Calculated properties

1. interstitial Ga atom in the vicinity of the a-HfO2/a-InGaZn4O7 interface, amorphous HfO2 layer, 0.1 Å away from interface 2, bonded to 5 oxygen atom(s) when the charge is +3 and 5 when it is +1: hybrid DFT (HSE06) (remark: one site in one model; one charge is only metastable; this method missed its lab check; includes rebonding) vertical defect level above the valence band edge of amorphous InGaZn4O7, charge state +2 to +3 1.15 eV, reorganization energy in the final charge state, q = +2 → +3 2.97 eV, 1D configuration coordinate offset ΔQ, charge states +3/+2 16.0 amu^½ Å
2. interstitial F near the interface of amorphous Al2O3 on amorphous InGaZn4O7, 7.0 Å into the amorphous InGaZn4O7 from interface 1, bonded to 1 In + 1 Zn at charge +1, bonded to 1 In + 1 Zn at charge -1: hybrid DFT (HSE06) (remark: one site in one model; a metastable level; the glass itself may hold the carrier; this method missed its lab check; includes rebonding) vertical defect level above the valence band edge of amorphous InGaZn4O7, charge state 0 to -1 2.44 eV, reorganization energy in the final charge state, q = 0 → -1 1.55 eV, 1D configuration coordinate offset ΔQ, charge states 0/-1 6.2 amu^½ Å